The etch step (*O)SiF3 + H2O(g) → *OH + SiF3(OH)(g) (H2O breaking the last Si-O back bond; once the site has reacted with 2 HF) on a-SiO2 surface at a coverage of 4.1 F nm⁻² (reacting Si initially has nearest neighbors F at 1.56, 1.57 and 1.57 Å and O at 1.60 Å and loses its bond to the one at 1.60 Å, 1.45 nm² cell) was studied in r²SCAN+rVV10 (remark: this method missed its lab check on barriers; one patch of a glass that a learned potential made; one site of one small amorphous model; the surface is metastable, as it has a lower form), where its forward barrier from the adsorbed state equals 1.14 eV, its energy of the transition state with respect to the infinitely separated reactants equals 0.55 eV and its reverse barrier from the adsorbed products equals 0.84 eV.

Within RPBE//r²SCAN+rVV10, the etch step (*N)2(*NH)SiCl + HF(g) + HF(g) → (*N)2SiClF + *NH2 + HF(g) (HF breaking the Si-N back bond (to *NH), with a second HF as the proton's relay) on (0001) face of beta-Si3N4 bearing 6.0 chlorine atoms and 6.0 NH groups per square nanometer (cell area 1.50 nm²) (remark: r2SCAN+rVV10 missed its lab check on barriers; a higher saddle may lie on the way; the path runs on past a lower adduct) is found to have a forward barrier from the adsorbed state of 2.25 eV, an energy of the transition state with respect to the infinitely separated reactants of 2.13 eV, a reverse barrier from an intermediate of 1.07 eV and an overall Ea (max. rise from any state to a later one, incl. desorption) of 2.25 eV.

The etch step (*Ge)2(*GeH)Ge(OH) + HF(g) + H2O(g) → (*Ge)(*GeH)GeF(OH) + *GeH + H2O(g) (HF breaking the Ge-Ge back bond, with H2O as the proton's relay) on Ge(100)-(2×1), with one OH and one H on each dimer, and every OH on the same side of the row (at the Ge that starts bonded to O at 1.80, Ge at 2.44, Ge at 2.45 and Ge at 2.52 Å, whose 2.44 Å bond breaks, 1.28 nm² cell) was studied in HSE06-D3(BJ)//r²SCAN+rVV10 (remark: r2SCAN+rVV10 missed its lab check on barriers; a higher saddle may lie on the way), where its forward barrier from the adsorbed state equals 2.29 eV, its energy of the transition state with respect to the infinitely separated reactants equals 0.82 eV and its reverse barrier from the adsorbed products equals 1.26 eV.

The reaction Zr-O + NH3 → Zr-NH2 + H-O of one molecule with one Zr-O bond in amorphous Zr2Al2O7 (at one 2.17 Å bond picked as typical, with the attacked Zr bonded to 7 O, and the leaving O to 1 Al and 2 Zr at angles of 97° and 107° to the bond) was studied in r²SCAN on r²SCAN+rVV10 geometries (remark: barely checked against measurements; a learned potential made the glass; other bonds change too; probably about 0.2 eV too low, to judge by coupled cluster on molecules; the search is unsure in glasses with a metal; includes the molecule's move from another atom, where it may react more easily; the attacked bond doesn't fully break), where its transition-state energy above the molecule's lowest state beside the bond equals 2.10 eV.

Within r²SCAN+rVV10, the reaction SnH3* → SnH2* + H* (decomposition of an adsorbed fragment; the group's H moves to a surface Si atom that is three or more bonds from its site, and its Sn atom bonds to a surface Si atom that is two bonds from its site) at the two atoms of one dimer (Si-SnH3 and Si-H) on otherwise clean silicon (001)-(2×1) surface (2.36 nm² supercell) (remark: this method missed its lab check on barriers; a state with two lone dangling bonds may have a lower, spin-polarized form) is found to have a reaction barrier of 0.18 eV and an activation energy of the reverse reaction of 1.39 eV.